Simulation summary

According to LAK on r2SCAN geometries, an O atom (neighbours Ga at 1.86 Å (which has 4 O), Ga at 1.92 Å (3 O), Ga at 1.92 Å (5 O); 3.08 Å from the defect) at an O vacancy holding one H (charge -1; as H on metal; the missing O was bonded to 3 Ga; nearest metals Ga at 1.5 Å, Ga at 1.8 Å, Ga at 2.2 Å, Ga at 3.3 Å and Ga at 3.4 Å) in am-Ga₂O₃ (remark: such values missed their lab check; a learned potential made the glass; metals trap two of the electrons) has a ¹⁷O quadrupole coupling constant (C_Q) of 4.74 MHz and a η (EFG) of 0.50.

According to LAK on r2SCAN geometries, an O atom (bonded to 1 Ga and 2 Zn; 2.64 Å from the defect) at an O vacancy with one H 2.2 Å away (charge -1; as H on metal; the missing O was bonded to 3 Ga; the metals nearest to the vacant site are Ga at 1.6 Å, Ga at 1.6 Å, Ga at 2.5 Å, Ga at 3.2 Å and Ga at 3.3 Å) in a-InGaZnO (In:Ga:Zn = 1:3:2) (remark: such values missed their lab check; a learned potential made the glass; metals trap two of the electrons, and in HSE06 such forms are almost never as stable as charge +1) has a ¹⁷O quadrupole coupling constant (C_Q) of 4.57 MHz.

According to LAK on r2SCAN geometries, an O atom (bonded to 3 In; 3.05 Å from the defect) at an O vacancy (charge 0; the missing O was bonded to 3 In; nearest metals In at 1.8 Å, In at 2.0 Å, In at 2.6 Å, In at 3.5 Å and In at 3.8 Å) in am-In₂O₃ (remark: such values missed their lab check; a learned potential made the glass; the structure isn't a minimum in HSE06) has a ¹⁷O quadrupole coupling constant (C_Q) of 5.19 MHz.

According to HSE06 on r2SCAN geometries, an O atom (bonded to 2 Ga and 1 Zn at 1.85 to 2.00 Å) (the higher in coupling of 2 such) in amorphous Ga-Zn oxide (Ga:Zn = 5:1) (defect-free, quenched sample 7) (remark: such values missed their lab check; a learned potential made the glass) has a ¹⁷O quadrupole coupling constant (C_Q) of 5.61 MHz.

According to LAK on r2SCAN geometries, an O atom (bonded to 4 Zn; 2.95 Å from the defect) at an O vacancy holding two H (charge +2; as one H on metal and a hydroxyl; the missing O was bonded to 4 Zn; nearest metals Zn at 1.9 Å, Zn at 1.9 Å, Zn at 2.1 Å, Zn at 3.2 Å and Zn at 3.4 Å) in amorphous In-Zn oxide (In:Zn = 1:3) (remark: such values missed their lab check; a learned potential made the glass) has a ¹⁷O quadrupole coupling constant (C_Q) of 1.86 MHz.

At the HSE06 on r2SCAN geometries level, an O atom (bonded to 2 In and 2 Zn; 3.62 Å from the defect) at an O vacancy holding one H (charge -1; as H on metal; the missing O was bonded to 1 In and 3 Zn; nearest metals Zn at 1.8 Å, Zn at 2.0 Å, Zn at 2.2 Å, In at 2.7 Å and Zn at 3.0 Å) in a-In-Zn-O (cation ratio In:Zn = 1:5) (remark: such values missed their lab check; a learned potential made the glass; it may ionize in a larger cell; metals trap two of the electrons, and in HSE06 such forms are almost never as stable as charge +1; includes a lasting rearrangement of the glass; the sign means little, as η is near 1) shows a ¹⁷O quadrupole coupling constant (C_Q) of -1.72 MHz.

According to HSE06 on r2SCAN geometries, an O atom (bonded to 1 In and 2 Ga; 3.91 Å from the defect) at interstitial H (charge +1; as a hydroxyl; nearest metals Ga at 2.5 Å, Ga at 2.6 Å, Ga at 2.8 Å, Ga at 2.9 Å and In at 3.1 Å) in a-In-Ga-O (cation ratio In:Ga = 1:2) (remark: such values missed their lab check; a learned potential made the glass; includes a lasting rearrangement of the glass) has a ¹⁷O quadrupole coupling constant (C_Q) of 5.51 MHz.

According to HSE06 on r2SCAN geometries, an O atom (bonded to 3 In at 2.05 to 2.11 Å) in a-InGaZnO (In:Ga:Zn = 3:1:1) (defect-free, melt-quenched sample 7) (remark: such values missed their lab check; a learned potential made the glass) has a ¹⁷O quadrupole coupling constant (C_Q) of 6.06 MHz.

At the DFT (r2SCAN) level, an O atom (bonded to 1 In and 3 Zn; 2.96 Å from the defect) at interstitial H (charge -1; as H on metal; nearest metals Zn at 1.7 Å, In at 2.0 Å, Zn at 2.8 Å, In at 3.3 Å and Zn at 3.4 Å) in a-InGaZnO (In:Ga:Zn = 1:1:4) (remark: such values missed their lab check; a learned potential made the glass; usually not the lowest form at this charge) shows a ¹⁷O quadrupole coupling constant (C_Q) of -3.19 MHz and a η (EFG) of 0.62.

According to LAK on r2SCAN geometries, an O atom (bonded to 3 Ga; 3.68 Å from the defect) at an O vacancy with one H 2.9 Å away (charge -1; as H on metal; the missing O was bonded to 4 Ga; the metals nearest to the vacant site are Ga at 1.4 Å, Ga at 1.5 Å, Ga at 2.4 Å, Ga at 3.5 Å and Ga at 3.8 Å) in a-In-Ga-O (cation ratio In:Ga = 1:5) (remark: such values missed their lab check; a learned potential made the glass; metals trap two of the electrons, and in HSE06 such forms are almost never as stable as charge +1) has a ¹⁷O quadrupole coupling constant (C_Q) of 6.25 MHz.

According to LAK on r2SCAN geometries, an O atom (bonded to 2 In and 1 Ga; 2.82 Å from the defect) at interstitial H (charge +1; as a hydroxyl; nearest metals Ga at 2.5 Å, In at 2.6 Å, In at 2.7 Å, Ga at 2.9 Å and Zn at 3.0 Å) in a-InGaZnO (In:Ga:Zn = 1:1:2) (remark: such values missed their lab check; a learned potential made the glass) has a ¹⁷O quadrupole coupling constant (C_Q) of 4.94 MHz.

At the HSE06 on r2SCAN geometries level, an O atom (bonded to 2 Ga and 1 Zn at 1.83 to 1.91 Å) in a-Ga-Zn-O (cation ratio Ga:Zn = 1:1) (defect-free, melt-quenched sample 7) (remark: such values missed their lab check; a learned potential made the glass) shows a ¹⁷O quadrupole coupling constant (C_Q) of 6.10 MHz.